{"compound": "AgTi2", "space_group": "Cmmm", "method": "mTASK", "net magnetic moment μ [μB per atom]": 1.3}